Computed values

Task: estimate the the Bethe-Salpeter equation for an X-ray absorption spectrum (on r2SCAN's bands) result for Ce4ZrO10 (No. 166) (remark: at one of O's 5 sites).
Answer: cross-section at the first peak of the O K edge by the Bethe-Salpeter equation 1.56 Mb

Task: estimate the a fit to the RPA's screening (on r2SCAN's bands) result for Sr3Al3Ge2SbO14 (No. 150).
Answer: inverse range of the screening 1.40 Å⁻¹

Task: estimate the r2SCAN+rVV10 result for trigonal Y2O2S.
Answer: lattice thermal conductivity in its best direction at 300 K by the Boltzmann equation in r2SCAN 19.48 W/(m K)

Q: What does Boltzmann equation in the hybrid HSE06 give for Mg2InPN4 (Pmn21)?
A: The share of the lattice thermal conductivity that is tunnelling between modes at 300 K by the Boltzmann equation in HSE06 is 0.56 %, the ratio of the best direction's lattice thermal conductivity to the worst's at 300 K by the Boltzmann equation in HSE06 is 1.35, the lattice thermal conductivity in its worst direction at 300 K by the Boltzmann equation in HSE06 is 25.75 W/(m K), the mean width of the phonons, as a share of their frequency, at 300 K by the Boltzmann equation in HSE06 is 0.58 % and the mean lattice thermal conductivity in HSE06 at 300 K is 31.6 W/(m K).

Task: estimate the DFT-PBEsol result for Sc4S3 (No. 65).
Answer: phonon-limited resistivity at 300 K 39.5 μΩ cm

Q: What does DFT-r2SCAN give for Y3Se3S (No. 214)?
A: The density is 4.85 g/cm³, the energy above competing phases is 34 meV/atom, the cohesive energy is 5.47 eV/atom and the states at Fermi level is 0.37 per eV per atom.

Q: What does at 0 K, r2SCAN+rVV10 give for chalcopyrite MgGeAs2?
A: The largest clamped Pockels coefficient r is 4.72 pm/V, the clamped n³r in the best direction is 147.4 pm/V and the largest clamped n³r over the permittivity along the field is 12.32 pm/V.

Task: estimate the DFT-r2SCAN result for Y2SnSe (No. 141).
Answer: free path beyond which half of the heat is carried at 300 K by the Boltzmann equation in r2SCAN 38.1 nm and share of the heat-carrying phonons' scattering that is by four-phonon collisions at 300 K by the Boltzmann equation in r2SCAN 15.0 %

Q: What does HSE06, of the electrons alone, at long wavelengths give for Ho3ScO6 (No. 148)?
A: The birefringence is 0.020 and the refractive index is 1.911.

Q: What does DFT-r2SCAN give for a (010) slab of Mn3O5(OH) (No. 8)?
A: The surface energy is 1.68 J/m2.

Q: What does r2SCAN+rVV10 give for AcPd2Bi2 (No. 11)?
A: The computed band gap is 0.00 eV.

Q: What does r2SCAN, with independent particles give for fcc Cu?
A: The film's extinction coefficient k at 193 nm is 1.64 and the film's refractive index n at 193 nm is 1.05.